Calculated properties

rhombohedral NaLi2Ac3Sb3H3 (R3, no. 146) by DFT-PBEsol → hole mass (harmonic mean over directions) 0.864 m_e, shear modulus (Hill average) 39.57 GPa, Young's modulus (Hill average) 96.06 GPa, highest zone-centre vibration of the computed cell 749.9 cm⁻¹, energy of mixing from LiAcSbH and NaAcSbH in the P3m1 structure 1.625 meV/atom, Poisson's ratio (Hill average) 0.214
trigonal Zr2SSe3 (P-3m1, no. 164) by DFT-r2SCAN → hole mass (harmonic mean over directions) 0.598 m_e
tetragonal MgHgSiGeAs4 (I-4, no. 82) by r2SCAN+D3(BJ) → hole mass (harmonic mean over directions) 0.158 m_e, energy of mixing from MgHgSi2As4 and MgHgGe2As4 in the I-4 structure -0.380 meV/atom
monoclinic PtTeF2 (P2_1/m, no. 11) by rev-vdW-DF2 → hole mass (harmonic mean over directions) 0.734 m_e
orthorhombic Bi4S3O4 (Amm2, no. 38) by DFT (LDA) (remark: doubtful) → hole mass (harmonic mean over directions) 0.575 m_e
cubic HfAuAl (F-43m, no. 216) by AM05 → hole mass (harmonic mean over directions) 1.023 m_e
tetragonal AgAlTe2 (P-4m2, no. 115) by DFT-r2SCAN → hole mass (harmonic mean over directions) 0.292 m_e
rhombohedral MgCd3Ge2O8 (R-3m, no. 166) by TASK → hole mass (harmonic mean over directions) 1.207 m_e
NaBiTi2O6 (Imm2) by SCAN+rVV10 → hole mass (harmonic mean over directions) 1.391 m_e
ScGaAlN3 (I4mm) by DFT-PBEsol → hole mass (harmonic mean over directions) 0.318 m_e, shear modulus (Hill average) 156.8 GPa, Young's modulus (Hill average) 381.3 GPa, elastic constant C11 447.6 GPa, elastic constant C12 51.54 GPa
monoclinic MgZnHg4S5Se (Cm, no. 8) by MVS → hole mass (harmonic mean over directions) 0.387 m_e
MgAu2F8 (C2/m) by TASK (remark: doubtful) → hole mass (harmonic mean over directions) 4.930 m_e
trigonal Rb2PdF6 (P-3m1, no. 164) by vdW-DF2 (remark: doubtful) → hole mass (harmonic mean over directions) 6.872 m_e
HgTl2PbBr4 (C2/m) by SOGGA → hole mass (harmonic mean over directions) 0.520 m_e
monoclinic Sb8Te5S7 (Pm, no. 6) by r2SCAN+D3(BJ) → hole mass (harmonic mean over directions) 0.590 m_e, highest zone-centre vibration of the computed cell 319.5 cm⁻¹, energy of mixing from Sb2S3 and Sb2Te3 in the Pnma structure 39.40 meV/atom
monoclinic Ge3SSe2 (C2/c, no. 15) by BEEF-vdW (remark: doubtful: the gap is so narrow that the bands may be inverted) → hole mass (harmonic mean over directions) 0.059 m_e